DFT results

Task: estimate the r2SCAN+rVV10//rev-vdW-DF2 result for chd adsorbed on Ir(111) precovered with 1.9 hfac per nm² (1.61 nm² cell, chd: 1,3-cyclohexadiene, hfac: hexafluoroacetylacetonate) (remark: the same calculation in rev-vdW-DF2 missed its lab check on clean surfaces; the clean surface's cell may differ in width).
Answer: adsorption energy difference from the bare surface (positive if weaker) -0.02 eV

Task: estimate the rev-vdW-DF2 result for COOH* on Mo(321) at an acac precoverage of 1.8 nm⁻² (1.67 nm² cell, acac: acetylacetonate) (remark: this method missed its lab check on clean surfaces; the layer has a lower arrangement that the search missed; the clean surface's cell may differ in width).
Answer: adsorption energy difference from the bare surface (positive if weaker) -0.06 eV

Task: estimate the r2SCAN+rVV10//rev-vdW-DF2 result for CH3 adsorbed on Rh(211) precovered with 1.7 (EtCp) per nm² (1.78 nm² cell) (remark: the same calculation in rev-vdW-DF2 missed its lab check on clean surfaces; the slab's lower magnetic state isn't used; the clean surface's cell may differ in width).
Answer: adsorption energy difference from the bare surface (positive if weaker) 0.03 eV

Q: What does rev-vdW-DF2 give for Ru(PhEt) adsorbed on Ru(10-15) precovered with 13.3 O per nm² (1.35 nm² cell, PhEt: ethylbenzene) (remark: this method missed its lab check on clean surfaces; an adsorbate's ring lies on the surface, and has nearly left its metal; the search may have missed a lower arrangement of the layer; it binds differently on the clean surface)?
A: The adsorption energy difference from the bare surface (positive if weaker) is 1.60 eV.

Task: estimate the r2SCAN+rVV10//rev-vdW-DF2 result for CoH(PF₃)₄ adsorbed on Si-terminated CoSi₂(111) precovered with 6.1 Co per nm² (lateral cell area: 1.49 nm²) (remark: the same calculation in rev-vdW-DF2 missed its lab check on clean surfaces; may include the slab's own magnetism; an adsorbed state may be short-lived; it binds differently on the clean surface).
Answer: adsorption energy difference from the bare surface (positive if weaker) -0.53 eV

Task: estimate the optB88-vdW//rev-vdW-DF2 result for Si₂H₆* on CsCl-structured RuSi(110), Ru/Si-terminated, precovered with 14.4 Si nm⁻² (lateral cell area: 0.97 nm²) (remark: the same calculation in rev-vdW-DF2 missed its lab check on clean surfaces; an adsorbate has partly split; it may split as it lands; it binds differently on the clean surface).
Answer: adsorption energy difference from the bare surface (positive if weaker) 2.08 eV

Q: What does optB88-vdW//rev-vdW-DF2 give for SiH3N(CH3)2 adsorbed on Si-terminated C54-TiSi2(111) precovered with 10.3 Cl per nm² (1.36 nm² cell) (remark: the same calculation in rev-vdW-DF2 missed its lab check on clean surfaces; the surface itself rearranges; the layer rearranges into a lower form than its reference; it may split as it lands; an adsorbed state may be short-lived; the layer has a lower arrangement that the search missed; may include a further rebuilding of the surface; it binds differently on the clean surface)?
A: The adsorption energy difference from the bare surface (positive if weaker) is 0.34 eV.

Task: estimate the RPBE//rev-vdW-DF2 result for Cu(hfac)(cod) adsorbed on Al-terminated θ-CuAl2(001) precovered with 15.9 Al per nm² (1.83 nm² cell, cod: 1,5-cyclooctadiene, hfac: hexafluoroacetylacetonate) (remark: the same calculation in rev-vdW-DF2 missed its lab check on clean surfaces; the surface itself rearranges; a bond is so stretched that an adsorbate may be little more than its pieces; an adsorbed state may be short-lived; it may split as it lands; the clean surface was searched harder than the layer).
Answer: adsorption energy difference from the bare surface (positive if weaker) -0.08 eV

Task: estimate the r2SCAN+rVV10//rev-vdW-DF2 result for Al(CH₃)₃ adsorbed on Al/Ni-terminated NiAl(110) precovered with 2.4 dmap per nm² (1.64 nm² cell, dmap: 1-dimethylamino-2-propoxide) (remark: the same calculation in rev-vdW-DF2 missed its lab check on clean surfaces; the layer has a lower arrangement that the search missed; the clean surface's cell may differ in width; it binds differently on the clean surface).
Answer: adsorption energy difference from the bare surface (positive if weaker) 0.65 eV

Q: What does rev-vdW-DF2 give for Al(CH₃)₂Cl adsorbed on Al-terminated Al₃Ta(110) precovered with 7.2 Br per nm² (lateral cell area: 1.4 nm²) (remark: this method missed its lab check on clean surfaces; the surface itself rearranges; the layer rearranges into a lower form than its reference; may include a further rebuilding of the surface; it binds differently on the clean surface)?
A: The adsorption energy difference from the bare surface (positive if weaker) is 0.95 eV.

Q: What does r2SCAN+rVV10//rev-vdW-DF2 give for SiH3 adsorbed on Co/Si-terminated CoSi(100) precovered with 1.9 (Cp) per nm² (1.56 nm² cell) (remark: the same calculation in rev-vdW-DF2 missed its lab check on clean surfaces; the slab's lower magnetic state isn't used; the clean surface's cell may differ in width)?
A: The adsorption energy difference from the bare surface (positive if weaker) is -0.05 eV.

Task: estimate the rev-vdW-DF2 result for SiHCl₂ adsorbed on Si-terminated tetragonal WSi₂(112) precovered with 4.8 CH₃ per nm² (lateral cell area: 1.24 nm²) (remark: this method missed its lab check on clean surfaces; the surface itself rearranges; the layer rearranges into a higher form than its reference, and a lower one may exist; an adsorbed state may be short-lived).
Answer: adsorption energy difference from the bare surface (positive if weaker) 0.85 eV